First-principles data

CaCO3 (Cmcm) was studied in an optimally tuned hybrid (PBE-based), where its calculated excess of the least direct gap over the band gap, by the optimally tuned hybrid equals 0.36 eV, its tuned share of exact exchange at short range equals 37.1 % and its spread of the Wannier function that it's tuned on equals 1.45 Å².